Simulation summary

[DD-PBE0] F on O's site in amorphous In-Ga-Zn oxide (In:Ga:Zn = 1:3:6), at an O site originally bonded to Ga at 1.85 Å, Zn at 1.96 Å, Zn at 2.05 Å, In at 2.63 Å (remark: a learned potential made the glass; not checked against measurements; one site in one model): Fermi level, counted upwards from the conduction band minimum, at which the ion takes two electrons and parts into a neutral O vacancy and a distant ion (charge +1) = -0.06 eV
[DFT-HSE06] one Cl atom replacing one O atom in a-InGaZnO₄ at a reduced density of 5.53 g/cm³, at an O site originally bonded to Zn at 2.07 Å, In at 2.09 Å, In at 2.15 Å, Zn at 2.17 Å (remark: a learned potential made the glass; not checked against measurements; one site in one model; includes a lasting rearrangement of the glass): Fermi level, counted upwards from the conduction band minimum, at which the ion takes two electrons and parts into a neutral O vacancy and a distant ion (charge +1) = 0.36 eV
[DD-PBE0] Cl occupying the oxygen site in amorphous 3:1:1 In-Ga-Zn oxide, at an O site originally bonded to Ga at 1.83 Å, In at 2.07 Å, In at 2.20 Å (remark: a learned potential made the glass; not checked against measurements; one site in one model; includes a lasting rearrangement of the glass): Fermi level, counted upwards from the conduction band minimum, at which the ion takes two electrons and parts into a neutral O vacancy and a distant ion (charge +1) = 0.55 eV
[DD-PBE0] F occupying the oxygen site in amorphous 1:3:2 In-Ga-Zn oxide, at an O site originally bonded to Ga at 1.89 Å, Zn at 1.99 Å, Zn at 1.99 Å, Zn at 2.00 Å (remark: a learned potential made the glass; not checked against measurements; one site in one model): Fermi level, counted upwards from the conduction band minimum, at which the ion takes two electrons and parts into a neutral O vacancy and a distant ion (charge +1) = 0.16 eV
[DFT-r2SCAN] F_O defect in a-In-Zn-O (In/Zn = 5/1), at an O site originally bonded to Zn at 1.87 Å, Zn at 1.91 Å, In at 2.03 Å (remark: a learned potential made the glass; not checked against measurements; one site in one model): Fermi level, counted upwards from the conduction band minimum, at which the ion takes two electrons and parts into a neutral O vacancy and a distant ion (charge +1) = 1.04 eV
[DFT-r2SCAN] F on O's site in amorphous In-Zn oxide (In:Zn = 1:2), at an O site originally bonded to Zn at 1.92 Å, Zn at 1.99 Å, Zn at 2.06 Å, In at 2.28 Å (remark: a learned potential made the glass; not checked against measurements; one site in one model; includes a lasting rearrangement of the glass): Fermi level, counted upwards from the conduction band minimum, at which the ion takes two electrons and parts into a neutral O vacancy and a distant ion (charge +1) = 1.02 eV
[DD-PBE0] F_O defect in a-In-Zn-O (In/Zn = 2/1), at an O site originally bonded to In at 2.07 Å, In at 2.15 Å, In at 2.23 Å, In at 2.52 Å (remark: a learned potential made the glass; not checked against measurements; one site in one model): Fermi level, counted upwards from the conduction band minimum, at which the ion takes two electrons and parts into a neutral O vacancy and a distant ion (charge +1) = 0.31 eV
[DFT-r2SCAN] F_O defect in a-In-Ga-O (In/Ga = 3/1), at an O site originally bonded to Ga at 2.01 Å, In at 2.07 Å, In at 2.08 Å, In at 2.28 Å (remark: a learned potential made the glass; not checked against measurements; one site in one model): Fermi level, counted upwards from the conduction band minimum, at which the ion takes two electrons and parts into a neutral O vacancy and a distant ion (charge +1) = 0.71 eV